First-principles data

BeCP2 (I-42d) by PBEsol → c33 169.2 GPa, c44 16.97 GPa, Poisson's ratio (Voigt–Reuss–Hill average) 0.323, isotropic aggregate VP 6.033 km s⁻¹, transverse acoustic velocity vT in polycrystalline form 3.086 km s⁻¹, ΘD (elastic) 386.8 K
W4Ni3 (P6/mmm) by r²SCAN → c33 598.6 GPa, c44 103.6 GPa, Poisson's ratio (Voigt–Reuss–Hill average) 0.403
MoTa₃C₄ (I4/mmm, No. 139) by r²SCAN → c33 730.7 GPa, c44 171.9 GPa, Poisson's ratio (Voigt–Reuss–Hill average) 0.238, isotropic aggregate VP 6.935 km s⁻¹, transverse acoustic velocity vT in polycrystalline form 4.066 km s⁻¹, ΘD (elastic) 604.6 K
Mo4Al (I4/m) by r²SCAN → c33 389.3 GPa, c44 124.4 GPa, Poisson's ratio (Voigt–Reuss–Hill average) 0.288, isotropic aggregate VP 6.606 km s⁻¹, transverse acoustic velocity vT in polycrystalline form 3.607 km s⁻¹, ΘD (elastic) 481.1 K
NiLuSi (I4₁md, No. 109) by HSE06 → c33 206.3 GPa, c44 52.06 GPa, Poisson's ratio (Voigt–Reuss–Hill average) 0.309, isotropic aggregate VP 4.763 km s⁻¹, transverse acoustic velocity vT in polycrystalline form 2.506 km s⁻¹, ΘD (elastic) 322.9 K
Zr2PtNi3Si4 (P-4m2) by HSE06 → c33 310.1 GPa, c44 98.29 GPa, Poisson's ratio (Voigt–Reuss–Hill average) 0.322, isotropic aggregate VP 6.118 km s⁻¹, transverse acoustic velocity vT in polycrystalline form 3.137 km s⁻¹, ΘD (elastic) 434.0 K
Ag₂Pt₅V (I4/mmm, No. 139) by PBEsol → c33 282.0 GPa, c44 81.72 GPa, Poisson's ratio (Voigt–Reuss–Hill average) 0.339, isotropic aggregate VP 4.379 km s⁻¹, transverse acoustic velocity vT in polycrystalline form 2.160 km s⁻¹, ΘD (elastic) 292.2 K
Sn₂BiKO₆ (R3, No. 146) by PBEsol → c33 184.4 GPa, c44 67.16 GPa, Poisson's ratio (Voigt–Reuss–Hill average) 0.277, isotropic aggregate VP 5.458 km s⁻¹, transverse acoustic velocity vT in polycrystalline form 3.030 km s⁻¹, ΘD (elastic) 421.3 K
Bi₂Ba₅OTe (P4/mmm, No. 123) by HSE06 → c33 56.68 GPa, c44 15.04 GPa, Poisson's ratio (Voigt–Reuss–Hill average) 0.254, isotropic aggregate VP 3.145 km s⁻¹, transverse acoustic velocity vT in polycrystalline form 1.806 km s⁻¹, ΘD (elastic) 175.7 K
Ta₂Ag₂MgBaO₈ (P3̄, No. 147) by r²SCAN → c33 135.6 GPa, c44 31.03 GPa, Poisson's ratio (Voigt–Reuss–Hill average) 0.336, isotropic aggregate VP 4.374 km s⁻¹, transverse acoustic velocity vT in polycrystalline form 2.172 km s⁻¹, ΘD (elastic) 296.6 K
Ni3Al3Si (R-3m) by r²SCAN → c33 313.2 GPa, c44 78.42 GPa, Poisson's ratio (Voigt–Reuss–Hill average) 0.269, isotropic aggregate VP 7.268 km s⁻¹, transverse acoustic velocity vT in polycrystalline form 4.086 km s⁻¹, ΘD (elastic) 579.8 K
Rh5Mn (P4/mmm) by PBEsol → c33 452.8 GPa, c44 209.9 GPa, largest normal-mode wavenumber at the simulation cell's Brillouin-zone center 277.7 cm^-1, maximum local spin moment 1.094 μ_B, Poisson's ratio (Voigt–Reuss–Hill average) 0.237, isotropic aggregate VP 6.474 km s⁻¹
Ti8PdAuZn2 (I4/mmm) by PBEsol → c33 156.1 GPa, c44 101.9 GPa, Poisson's ratio (Voigt–Reuss–Hill average) 0.320, isotropic aggregate VP 5.442 km s⁻¹, transverse acoustic velocity vT in polycrystalline form 2.801 km s⁻¹, ΘD (elastic) 371.7 K
Pt₃RuY₂Si₄ (P4̄m2, No. 115) by r²SCAN → c33 261.7 GPa, c44 79.21 GPa, Poisson's ratio (Voigt–Reuss–Hill average) 0.304, isotropic aggregate VP 5.391 km s⁻¹, transverse acoustic velocity vT in polycrystalline form 2.858 km s⁻¹, ΘD (elastic) 370.9 K
SbNi₂GaO₆ (R3, No. 146) by r²SCAN → c33 303.8 GPa, c44 94.15 GPa, maximum local spin moment 1.644 μ_B, Poisson's ratio (Voigt–Reuss–Hill average) 0.301, isotropic aggregate VP 7.085 km s⁻¹, transverse acoustic velocity vT in polycrystalline form 3.778 km s⁻¹
ZnNi₂RhSc₄ (R3̄m, No. 166) by PBEsol → c33 185.1 GPa, c44 50.84 GPa, Poisson's ratio (Voigt–Reuss–Hill average) 0.310, isotropic aggregate VP 5.517 km s⁻¹, transverse acoustic velocity vT in polycrystalline form 2.895 km s⁻¹, ΘD (elastic) 381.2 K